Computed values

formula  symmetry  theory  remark  result
KPrGeSe4  P21, #4  r2SCAN+rVV10  -  electron occupation of the 4p subshell per selenium atom 4.6; centroid of the occupied Se 4p PDOS (E_VBM = 0) -1.80 eV
K2NdHoTe4  P2/m, #10  r2SCAN+rVV10  4f levels left out  energy above hull (E_hull) 4 meV/atom; density ρ 5.22 g/cm3; ΔHf (incl. SOC) -1.643 eV atom⁻¹
CrRh2  Cmcm, #63  r²SCAN  -  plasma energy ħω_p 3.62 eV; vF,rms 2.81 ×10⁵ m/s; interconnect figure of merit ρλ 12.1 ×10⁻¹⁶ Ω m²; minimum plasma frequency 2.48 eV; highest plasma frequency ωp in any direction 4.66 eV; resistivity scaling figure of merit ρλ for the best axis 8.20 ×10⁻¹⁶ Ω m²
Mg4Co2In5  P2/m, #10  r²SCAN  -  magnetic moment per atom 0.00 μB per atom
Cu2(SO4)3  C2/c, #15  r²SCAN  -  CBM effective mass 3.00 mₑ
NiRhF4  P-1, #2  r2SCAN+U  -  stiffness matrix element C11 121 GPa; stiffness matrix element C12 75.7 GPa; stiffness matrix element C13 95.6 GPa; stiffness matrix element C22 153 GPa; stiffness matrix element C23 92.3 GPa; stiffness matrix element C33 163 GPa
SrYPt2  Pmn21, #31  r²SCAN  -  R(450 nm) 46 %; R(550 nm) 45 %; R(633 nm) 50 %; R(650 nm) 49 %
Ba6PtAg2  P21/c, #14  r²SCAN  -  density of states at the Fermi level 0.77 per eV per atom